Calculated properties

Task: estimate the BLYP result for Ga2Al5As7 in C2 (C2 order with 52% unlike pairs) (remark: doubtful: it includes the strain energy of another functional's geometry).
Answer: energy relative to the C2 order with 48% unlike pairs 0.133 meV/atom